Calculated properties

crystal  symmetry  system  theory  remark  result
As4Ga2PSb3  No. 160  -  PET-OMat-S (machine-learned potential)  doubtful: the cells may differ in a second way, such as a distortion that only some of them made, so their differences needn't come from the stated change  formation enthalpy -0.1 eV/atom
NaTlZn2Br6  Pmm2  at 5 GPa  DFT (PBE)  -  calculated direct gap Eg,dir 2.887 eV